DFT-r2SCAN predicts that the (001) face of Sr₂GdRuO₆ [P2₁/c] (O termination above 2 Sr, from the bulk band edges) has an electron affinity of 2.5 eV. DFT-r2SCAN predicts that the (001) face of ThRh₄B₄ [P4₂/nmc] (a half-occupied layer of Th termination above Rh₂B₂) has a surface energy of 1.7 J/m2.